Crystal  Space group  System  Theory  Remark  Mean Fermi velocity v_F [×10⁵ m/s]
platinum antimonide Pt3Sb  I4/mmm  r2SCAN-optimized geometry  r2SCAN+SOC  -  3.28
zirconium titanium telluride ZrTiTe4  P2/m  r2SCAN-optimized geometry with lattice parameters b < c < a  DFT (PBEsol)  without dispersion, so weakly bound layers or chains may lie too far apart  4.22